Relaxed structures from a DFT study of interstitial Na at the threading edge (a-type) dislocation in GaN (P63mc)

They can include metastable forms and reference structures, such as a clean host or a free molecule. Learned potentials proposed many of the starting structures, and made any amorphous part.

The defect in the dipole's cell (Ga340N340Na, net moment 1 μB), relaxed in r2SCAN:
681
Lattice="27.1075 0 -0.0001 1.6682 27.6389 -0.0003 0 0 10.3674" pbc="T T T"
Ga 26.222 0.37 0
Ga 2.522 0.555 0
Ga 5.914 0.71 -0.001
Ga 21.161 8.375 -0.001
Ga 24.296 8.403 0
Ga 27.408 8.52 0
Ga 22.711 11.148 0.003
Ga 19.638 11.175 0.001
Ga 25.773 11.239 0.003
Ga 1.672 11.449 -0.001
Ga 21.18 13.906 0.004
Ga 24.233 13.947 0.006
Ga 18.155 14.04 0
Ga 27.225 14.171 0.002
Ga 3.085 14.446 0
Ga 22.718 16.604 0.009
Ga 19.681 16.711 0.002
Ga 25.682 16.882 0.006
Ga 1.541 17.161 0.004
Ga 4.571 17.34 0.002
Ga 7.643 17.411 -0.001
Ga 21.232 19.147 0.042
Ga 24.072 19.584 0.005
Ga 27.01 19.877 0.009
Ga 2.962 20.057 0.004
Ga 6.072 20.157 0.001
Ga 9.199 20.176 -0.001
Ga 4.383 22.853 -0.001
Ga 26.285 25.274 0.003
Ga 2.588 25.463 0.001
Ga 5.939 25.602 -0.001
N 18.035 8.446 1.947
N 21.161 8.383 1.948
N 24.296 8.411 1.948
N 27.409 8.532 1.947
N 14.944 8.592 1.944
N 3.338 8.751 1.938
N 11.93 8.811 1.933
N 6.162 9.158 1.889
N 9.116 9.199 1.883
N 19.646 11.197 1.942
N 22.708 11.167 1.943
N 16.614 11.34 1.941
N 25.761 11.258 1.943
N 1.658 11.469 1.939
N 13.623 11.551 1.936
N 4.589 11.784 1.924
N 10.69 11.833 1.92
N 7.635 11.931 1.916
N 21.186 13.941 1.936
N 24.215 13.976 1.938
N 18.182 14.082 1.937
N 27.205 14.188 1.94
N 15.202 14.304 1.938
N 3.061 14.469 1.937
N 12.226 14.531 1.932
N 6.099 14.634 1.932
N 9.18 14.652 1.93
N 22.701 16.671 1.928
N 19.727 16.8 1.932
N 25.672 16.883 1.938
N 16.767 17.056 1.939
N 1.525 17.18 1.944
N 13.772 17.262 1.937
N 4.561 17.353 1.941
N 7.642 17.421 1.939
N 10.725 17.389 1.938
N 21.271 19.456 1.882
N 24.131 19.528 1.925
N 18.392 19.796 1.944
N 27.032 19.888 1.95
N 15.381 19.992 1.935
N 2.972 20.065 1.946
N 12.311 20.121 1.942
N 6.075 20.16 1.945
N 9.199 20.179 1.944
N 25.103 22.518 1.939
N 17.239 22.649 1.94
N 28.292 22.711 1.948
N 14.037 22.806 1.948
N 19.444 0.157 1.96
N 22.808 0.166 1.971
N 16.032 0.332 1.962
N 26.223 0.336 1.963
N 2.522 0.523 1.963
N 12.645 0.521 1.961
N 5.912 0.69 1.967
N 9.265 0.693 1.967
N 17.815 2.929 1.96
N 21.132 2.878 1.959
N 24.455 2.925 1.962
N 0.725 3.071 1.961
N 14.448 3.088 1.96
N 4.141 3.267 1.966
N 11.047 3.288 1.965
N 7.597 3.468 1.979
N 19.518 5.63 1.955
N 22.771 5.62 1.956
N 16.253 5.72 1.957
N 26.047 5.692 1.958
N 2.267 5.85 1.961
N 12.936 5.892 1.96
N 5.684 6.122 1.972
N 9.524 6.168 1.971
N 20.369 22.505 2.019
N 4.397 22.844 1.952
N 7.616 22.911 1.952
N 10.83 22.898 1.951
N 22.787 24.992 1.988
N 19.271 25.219 1.962
N 26.301 25.243 1.968
N 2.594 25.436 1.96
N 15.882 25.406 1.953
N 5.939 25.582 1.96
N 9.244 25.631 1.959
N 12.546 25.568 1.957
Ga 21.623 21.276 2.223
Ga 19.464 2.011 2.585
Ga 22.795 2.02 2.591
Ga 16.096 2.165 2.588
Ga 26.174 2.17 2.592
Ga 2.471 2.357 2.595
Ga 12.708 2.358 2.591
Ga 5.899 2.543 2.597
Ga 9.295 2.548 2.596
Ga 21.14 4.719 2.589
Ga 17.865 4.771 2.588
Ga 24.422 4.765 2.591
Ga 0.639 4.901 2.592
Ga 14.552 4.92 2.589
Ga 4.031 5.096 2.597
Ga 11.169 5.122 2.594
Ga 7.591 5.327 2.633
Ga 19.577 7.468 2.592
Ga 22.737 7.457 2.593
Ga 25.894 7.526 2.594
Ga 16.437 7.556 2.591
Ga 1.909 7.667 2.595
Ga 13.341 7.71 2.592
Ga 4.935 7.879 2.594
Ga 10.341 7.92 2.59
Ga 21.168 10.213 2.594
Ga 24.262 10.241 2.595
Ga 18.086 10.279 2.593
Ga 15.047 10.431 2.591
Ga 27.33 10.365 2.595
Ga 3.231 10.585 2.59
Ga 12.056 10.647 2.586
Ga 6.147 10.949 2.588
Ga 9.142 10.981 2.585
Ga 19.645 13.017 2.594
Ga 22.711 12.983 2.596
Ga 25.77 13.08 2.595
Ga 16.623 13.174 2.59
Ga 1.664 13.302 2.592
Ga 13.641 13.392 2.587
Ga 4.624 13.594 2.591
Ga 10.674 13.64 2.588
Ga 7.646 13.725 2.589
Ga 21.179 15.74 2.598
Ga 24.248 15.778 2.597
Ga 18.163 15.905 2.589
Ga 27.239 16.012 2.596
Ga 15.202 16.147 2.588
Ga 3.094 16.293 2.594
Ga 6.12 16.448 2.592
Ga 12.215 16.356 2.588
Ga 9.178 16.468 2.59
Ga 22.736 18.441 2.6
Ga 19.707 18.606 2.597
Ga 25.691 18.689 2.605
Ga 16.812 18.904 2.585
Ga 1.508 19.013 2.598
Ga 13.81 19.099 2.586
Ga 4.551 19.18 2.594
Ga 7.644 19.247 2.591
Ga 10.742 19.218 2.589
Ga 18.735 21.631 2.57
Ga 26.792 21.714 2.601
Ga 15.593 21.825 2.571
Ga 2.833 21.892 2.591
Ga 6.026 21.991 2.589
Ga 9.221 22.011 2.588
Ga 12.411 21.954 2.585
Ga 20.911 24.258 2.584
Ga 24.633 24.311 2.595
Ga 17.517 24.469 2.565
Ga 28.06 24.53 2.59
Ga 14.175 24.637 2.581
Ga 4.303 24.674 2.589
Ga 7.604 24.746 2.589
Ga 10.882 24.734 2.586
Ga 22.786 26.89 2.586
Ga 19.361 27.05 2.572
Ga 26.222 27.077 2.592
Ga 15.965 27.237 2.584
Ga 2.528 27.266 2.592
Ga 5.917 27.422 2.591
Ga 12.591 27.409 2.588
Ga 9.257 27.475 2.59
Ga 7.651 8.442 2.714
Ga 23.95 21.263 2.724
N 21.142 4.737 4.547
N 17.868 4.791 4.547
N 24.421 4.785 4.548
N 0.634 4.926 4.55
N 14.559 4.942 4.548
N 19.581 7.471 4.539
N 22.736 7.462 4.54
N 25.888 7.529 4.538
N 16.447 7.554 4.536
N 1.892 7.662 4.533
N 13.364 7.699 4.529
N 4.904 7.857 4.522
N 10.38 7.892 4.518
N 7.657 8.152 4.508
N 21.168 10.209 4.536
N 24.266 10.236 4.536
N 18.083 10.27 4.534
N 15.043 10.414 4.531
N 27.337 10.352 4.534
N 3.242 10.567 4.529
N 12.05 10.627 4.525
N 6.164 10.905 4.505
N 9.13 10.941 4.5
N 19.638 13.006 4.531
N 22.715 12.977 4.533
N 25.783 13.068 4.532
N 16.612 13.155 4.529
N 1.682 13.283 4.532
N 13.628 13.37 4.528
N 4.642 13.57 4.522
N 10.66 13.616 4.519
N 7.648 13.704 4.516
N 21.178 15.73 4.526
N 24.257 15.77 4.526
N 18.156 15.888 4.523
N 27.249 15.998 4.533
N 15.194 16.125 4.53
N 3.106 16.274 4.532
N 12.204 16.336 4.528
N 6.125 16.433 4.528
N 9.173 16.452 4.527
N 22.706 18.437 4.505
N 19.753 18.595 4.51
N 25.655 18.686 4.534
N 16.835 18.882 4.527
N 1.495 18.997 4.54
N 13.814 19.08 4.532
N 4.547 19.169 4.538
N 7.642 19.238 4.536
N 10.741 19.206 4.534
N 15.619 21.811 4.536
N 2.811 21.89 4.549
N 6.019 21.992 4.545
N 9.221 22.012 4.543
N 12.419 21.95 4.542
N 17.521 24.48 4.541
N 14.177 24.649 4.547
N 10.881 24.745 4.549
N 19.365 27.092 4.543
N 19.464 2.04 4.553
N 22.799 2.046 4.555
N 16.096 2.198 4.55
N 26.175 2.201 4.553
N 2.472 2.39 4.557
N 12.707 2.388 4.555
N 5.9 2.566 4.566
N 9.293 2.57 4.565
N 4.027 5.125 4.559
N 11.174 5.147 4.557
N 7.594 5.337 4.591
N 23.679 21.286 4.57
N 18.837 21.6 4.553
N 26.718 21.706 4.56
N 20.959 24.269 4.571
N 24.63 24.323 4.565
N 28.053 24.543 4.556
N 4.299 24.69 4.552
N 7.602 24.759 4.55
N 22.789 26.919 4.56
N 26.223 27.106 4.557
N 2.528 27.295 4.555
N 15.965 27.266 4.551
N 5.917 27.446 4.556
N 12.589 27.431 4.554
N 9.257 27.495 4.556
Ga 19.44 0.188 5.184
Ga 22.803 0.195 5.182
Ga 16.034 0.363 5.183
Ga 26.22 0.369 5.185
Ga 12.648 0.548 5.182
Ga 2.522 0.556 5.184
Ga 5.914 0.71 5.183
Ga 9.268 0.71 5.182
Ga 21.13 2.896 5.18
Ga 24.454 2.948 5.181
Ga 17.814 2.951 5.179
Ga 0.724 3.101 5.182
Ga 14.451 3.113 5.179
Ga 4.141 3.299 5.182
Ga 11.05 3.317 5.179
Ga 7.599 3.476 5.183
Ga 19.519 5.637 5.179
Ga 22.769 5.628 5.18
Ga 16.258 5.727 5.176
Ga 26.042 5.703 5.178
Ga 2.261 5.862 5.175
Ga 12.945 5.9 5.17
Ga 5.688 6.144 5.17
Ga 9.523 6.196 5.166
Ga 18.035 8.436 5.182
Ga 21.161 8.377 5.183
Ga 24.295 8.404 5.184
Ga 27.407 8.519 5.184
Ga 14.949 8.575 5.18
Ga 3.334 8.73 5.182
Ga 11.94 8.788 5.178
Ga 6.199 9.102 5.161
Ga 9.091 9.143 5.156
Ga 19.639 11.18 5.185
Ga 22.71 11.152 5.187
Ga 25.772 11.241 5.187
Ga 16.603 11.319 5.182
Ga 1.672 11.447 5.183
Ga 13.613 11.528 5.178
Ga 4.614 11.755 5.177
Ga 10.673 11.804 5.174
Ga 7.639 11.905 5.173
Ga 21.181 13.917 5.19
Ga 24.229 13.955 5.19
Ga 18.163 14.057 5.184
Ga 27.227 14.168 5.187
Ga 15.184 14.283 5.18
Ga 3.085 14.445 5.183
Ga 12.21 14.509 5.179
Ga 6.112 14.616 5.18
Ga 9.176 14.636 5.179
Ga 22.713 16.634 5.194
Ga 19.702 16.753 5.192
Ga 25.688 16.874 5.193
Ga 16.749 17.043 5.183
Ga 1.542 17.16 5.188
Ga 13.76 17.245 5.182
Ga 4.573 17.339 5.186
Ga 7.645 17.411 5.183
Ga 10.721 17.377 5.182
Ga 24.091 19.561 5.199
Ga 18.402 19.789 5.195
Ga 27.015 19.875 5.191
Ga 15.393 19.979 5.186
Ga 2.966 20.057 5.189
Ga 12.317 20.113 5.183
Ga 6.075 20.157 5.185
Ga 9.202 20.176 5.183
Ga 24.977 22.509 5.206
Ga 17.268 22.653 5.195
Ga 28.257 22.715 5.187
Ga 14.059 22.809 5.181
Ga 4.389 22.854 5.185
Ga 7.618 22.919 5.183
Ga 10.839 22.904 5.182
Ga 22.796 25.045 5.196
Ga 19.251 25.274 5.19
Ga 26.293 25.273 5.188
Ga 15.888 25.427 5.182
Ga 2.59 25.464 5.185
Ga 5.94 25.602 5.183
Ga 9.248 25.647 5.182
Ga 12.552 25.583 5.18
Ga 21.271 19.244 5.373
Ga 20.336 22.608 5.354
N 22.81 0.17 7.148
N 16.03 0.338 7.143
N 26.221 0.333 7.147
N 2.52 0.521 7.147
N 12.645 0.52 7.145
N 17.814 2.931 7.143
N 21.132 2.878 7.143
N 24.457 2.926 7.144
N 0.725 3.07 7.145
N 14.447 3.09 7.143
N 4.14 3.266 7.15
N 11.047 3.288 7.149
N 19.518 5.631 7.139
N 22.771 5.62 7.139
N 16.252 5.721 7.14
N 26.047 5.692 7.141
N 2.267 5.849 7.145
N 12.935 5.893 7.143
N 18.035 8.446 7.13
N 21.161 8.383 7.132
N 24.296 8.411 7.132
N 27.41 8.532 7.13
N 14.944 8.592 7.128
N 3.338 8.751 7.122
N 11.929 8.811 7.116
N 6.162 9.158 7.073
N 9.116 9.199 7.067
N 19.645 11.195 7.125
N 22.708 11.166 7.127
N 16.612 11.338 7.124
N 25.762 11.258 7.126
N 1.658 11.471 7.124
N 13.622 11.551 7.12
N 4.588 11.785 7.107
N 10.69 11.833 7.103
N 7.634 11.931 7.1
N 21.186 13.938 7.121
N 24.217 13.975 7.121
N 18.178 14.078 7.12
N 27.204 14.192 7.125
N 15.2 14.304 7.121
N 3.06 14.47 7.12
N 12.225 14.531 7.116
N 6.099 14.634 7.116
N 9.179 14.653 7.114
N 22.707 16.664 7.111
N 19.717 16.789 7.115
N 25.667 16.893 7.126
N 16.762 17.056 7.121
N 1.522 17.182 7.128
N 13.769 17.262 7.121
N 4.56 17.354 7.125
N 7.641 17.421 7.123
N 10.724 17.39 7.121
N 24.099 19.544 7.116
N 18.387 19.786 7.105
N 27.016 19.887 7.131
N 15.383 19.991 7.124
N 2.964 20.064 7.13
N 12.311 20.121 7.125
N 6.072 20.16 7.129
N 9.198 20.179 7.128
N 17.267 22.636 7.129
N 28.258 22.703 7.14
N 4.386 22.841 7.138
N 14.049 22.801 7.132
N 7.613 22.91 7.136
N 10.832 22.896 7.134
N 22.82 25.012 7.149
N 19.246 25.243 7.134
N 2.59 25.431 7.144
N 15.882 25.402 7.141
N 5.937 25.58 7.144
N 9.244 25.63 7.143
N 12.546 25.566 7.141
N 19.442 0.159 7.152
N 5.912 0.689 7.151
N 9.265 0.692 7.15
N 7.597 3.468 7.163
N 5.684 6.122 7.156
N 9.524 6.168 7.154
N 21.281 19.511 7.166
N 20.468 22.501 7.184
N 24.995 22.494 7.16
N 26.296 25.231 7.152
Ga 19.464 2.014 7.774
Ga 22.798 2.022 7.774
Ga 16.094 2.167 7.775
Ga 26.173 2.168 7.776
Ga 2.471 2.355 7.778
Ga 12.708 2.357 7.776
Ga 5.899 2.543 7.781
Ga 9.295 2.547 7.78
Ga 21.14 4.72 7.774
Ga 17.864 4.772 7.773
Ga 24.423 4.765 7.774
Ga 0.639 4.9 7.776
Ga 14.551 4.921 7.773
Ga 4.031 5.096 7.781
Ga 11.169 5.122 7.778
Ga 7.591 5.327 7.817
Ga 19.577 7.468 7.776
Ga 22.737 7.457 7.777
Ga 25.895 7.526 7.777
Ga 16.437 7.556 7.775
Ga 1.909 7.667 7.779
Ga 13.341 7.71 7.775
Ga 4.935 7.879 7.778
Ga 10.341 7.92 7.774
Ga 21.168 10.213 7.778
Ga 24.262 10.241 7.779
Ga 18.085 10.279 7.776
Ga 15.046 10.43 7.774
Ga 27.33 10.364 7.778
Ga 3.231 10.585 7.774
Ga 12.055 10.646 7.769
Ga 6.147 10.949 7.771
Ga 9.142 10.981 7.769
Ga 19.643 13.017 7.776
Ga 22.711 12.984 7.778
Ga 25.771 13.08 7.778
Ga 16.621 13.172 7.772
Ga 1.663 13.304 7.776
Ga 13.64 13.391 7.77
Ga 4.624 13.594 7.775
Ga 10.673 13.64 7.772
Ga 7.645 13.726 7.773
Ga 21.176 15.744 7.772
Ga 24.246 15.779 7.778
Ga 18.161 15.904 7.767
Ga 27.234 16.018 7.779
Ga 15.2 16.147 7.771
Ga 3.091 16.295 7.777
Ga 6.118 16.449 7.776
Ga 12.213 16.357 7.773
Ga 9.176 16.468 7.774
Ga 22.687 18.455 7.77
Ga 19.741 18.628 7.754
Ga 25.665 18.702 7.79
Ga 16.823 18.905 7.775
Ga 1.495 19.015 7.781
Ga 13.812 19.099 7.772
Ga 4.545 19.181 7.777
Ga 7.642 19.247 7.775
Ga 10.742 19.218 7.773
Ga 18.828 21.599 7.793
Ga 26.739 21.704 7.784
Ga 15.616 21.822 7.776
Ga 2.814 21.89 7.775
Ga 6.02 21.99 7.773
Ga 9.221 22.011 7.771
Ga 12.417 21.953 7.769
Ga 20.936 24.286 7.795
Ga 24.617 24.318 7.792
Ga 17.525 24.457 7.77
Ga 28.054 24.526 7.777
Ga 14.177 24.634 7.769
Ga 4.3 24.673 7.774
Ga 7.603 24.745 7.773
Ga 10.882 24.733 7.771
Ga 22.791 26.897 7.782
Ga 19.356 27.053 7.789
Ga 26.219 27.072 7.774
Ga 15.967 27.234 7.772
Ga 2.527 27.262 7.775
Ga 5.916 27.42 7.775
Ga 12.592 27.408 7.772
Ga 9.257 27.475 7.774
Ga 7.651 8.442 7.898
Ga 23.791 21.229 7.896
N 19.463 2.047 9.737
N 22.812 2.067 9.738
N 16.092 2.199 9.736
N 26.178 2.204 9.736
N 2.472 2.39 9.74
N 12.707 2.386 9.739
N 5.9 2.566 9.749
N 9.292 2.569 9.749
N 21.142 4.74 9.732
N 17.867 4.791 9.731
N 24.425 4.792 9.732
N 0.635 4.927 9.733
N 14.558 4.942 9.732
N 4.027 5.125 9.742
N 11.174 5.146 9.741
N 19.581 7.47 9.723
N 22.737 7.462 9.724
N 25.889 7.531 9.722
N 16.446 7.553 9.72
N 1.893 7.662 9.716
N 13.363 7.697 9.713
N 4.904 7.857 9.706
N 10.379 7.891 9.701
N 7.656 8.152 9.692
N 21.169 10.207 9.719
N 24.267 10.235 9.72
N 18.082 10.266 9.718
N 15.04 10.41 9.715
N 27.338 10.352 9.718
N 3.242 10.568 9.712
N 12.047 10.625 9.708
N 6.164 10.906 9.688
N 9.129 10.94 9.684
N 19.636 12.999 9.714
N 22.717 12.973 9.716
N 16.604 13.144 9.712
N 25.787 13.064 9.716
N 1.681 13.286 9.715
N 13.622 13.364 9.712
N 4.641 13.57 9.706
N 10.657 13.615 9.703
N 7.646 13.704 9.7
N 21.176 15.718 9.709
N 24.265 15.759 9.71
N 18.135 15.861 9.706
N 27.244 16.004 9.717
N 15.178 16.109 9.713
N 3.104 16.275 9.716
N 12.198 16.334 9.712
N 6.123 16.433 9.712
N 9.171 16.452 9.711
N 22.734 18.399 9.69
N 19.681 18.53 9.685
N 25.639 18.703 9.718
N 16.794 18.839 9.715
N 1.489 18.998 9.724
N 13.8 19.077 9.716
N 4.544 19.169 9.721
N 7.638 19.238 9.719
N 10.735 19.206 9.718
N 23.534 21.314 9.747
N 18.722 21.484 9.691
N 26.689 21.701 9.737
N 15.599 21.815 9.731
N 2.801 21.89 9.731
N 6.015 21.992 9.728
N 9.217 22.012 9.727
N 12.41 21.952 9.726
N 17.547 24.471 9.736
N 21.04 24.522 9.68
N 28.049 24.543 9.741
N 4.297 24.69 9.736
N 10.881 24.746 9.733
N 14.18 24.651 9.732
N 7.601 24.76 9.734
N 22.831 26.984 9.75
N 19.35 27.095 9.748
N 26.229 27.11 9.739
N 2.529 27.295 9.738
N 15.965 27.261 9.736
N 5.917 27.446 9.74
N 12.588 27.431 9.738
N 9.256 27.495 9.739
N 7.594 5.337 9.775
Na 20.982 22.24 9.823
N 24.621 24.336 9.758
Ga 9.522 6.195 10.35
Ga 6.198 9.102 10.345
Ga 9.091 9.143 10.339
Ga 17.341 22.614 10.335
Ga 19.352 25.203 10.349
Ga 19.439 0.183 10.351
Ga 22.818 0.218 10.366
Ga 16.04 0.354 10.363
Ga 12.651 0.543 10.363
Ga 9.269 0.71 10.365
Ga 17.812 2.95 10.361
Ga 21.131 2.897 10.361
Ga 24.46 2.957 10.365
Ga 0.725 3.102 10.365
Ga 14.451 3.112 10.362
Ga 4.142 3.299 10.365
Ga 11.05 3.316 10.362
Ga 7.599 3.475 10.366
Ga 19.518 5.636 10.362
Ga 22.77 5.629 10.363
Ga 16.257 5.726 10.359
Ga 26.045 5.706 10.362
Ga 2.262 5.862 10.358
Ga 12.944 5.899 10.354
Ga 5.689 6.144 10.353
Ga 18.035 8.433 10.365
Ga 14.948 8.573 10.364
Ga 3.334 8.731 10.366
Ga 11.939 8.786 10.361
Ga 16.6 11.312 10.366
Ga 13.611 11.524 10.362
Ga 4.613 11.755 10.36
Ga 10.672 11.803 10.357
Ga 7.638 11.905 10.357
Ga 15.177 14.274 10.363
Ga 12.207 14.508 10.362
Ga 6.111 14.617 10.364
Ga 9.175 14.636 10.362
Ga 16.732 17.023 10.364
Ga 13.755 17.243 10.363
Ga 10.718 17.377 10.365
Ga 18.355 19.778 10.355
Ga 15.384 19.982 10.356
Ga 12.311 20.116 10.365
Ga 24.94 22.504 10.358
Ga 28.241 22.713 10.363
Ga 14.058 22.809 10.359
Ga 7.614 22.919 10.366
Ga 10.835 22.905 10.364
Ga 22.755 25.095 10.359
Ga 15.912 25.413 10.356
Ga 9.248 25.647 10.365
Ga 12.555 25.583 10.362
